{"compound": "Ru2Al3", "space_group": "I4/mmm", "system": "dissolved Ti, rich limits set by the pure elements or spontaneous vacancies, ignoring other compounds", "method": "PBEsol on r2SCAN geometries", "remark": "the same calculation in r2SCAN missed its lab check; this route is in doubt", "equilibrium activation energy of diffusion by Ru vacancies, from its most stable site (Ru-rich) [eV]": 7.95, "equilibrium activation energy of diffusion by Al vacancies, from its most stable site (Ru-rich) [eV]": 2.94, "equilibrium activation energy of diffusion by Ru vacancies, from its most stable site (Al-rich) [eV]": 3.84, "equilibrium activation energy of diffusion by Al vacancies, from its most stable site (Al-rich) [eV]": 4.41}
{"compound": "RuSi", "space_group": "Pm-3m", "system": "dissolved Au, rich limits set by the pure elements or spontaneous vacancies, ignoring other compounds", "method": "RPBE on r2SCAN geometries", "remark": "the same calculation in r2SCAN missed its lab check; may not be converged with the cell's size; this route is in doubt", "equilibrium activation energy of diffusion by Ru vacancies, from its most stable site (Ru-rich) [eV]": 4.80, "equilibrium activation energy of diffusion by Si vacancies, from its most stable site (Ru-rich) [eV]": 2.00, "equilibrium activation energy of diffusion by Ru vacancies, from its most stable site (Si-rich) [eV]": 3.73, "equilibrium activation energy of diffusion by Si vacancies, from its most stable site (Si-rich) [eV]": 2.81}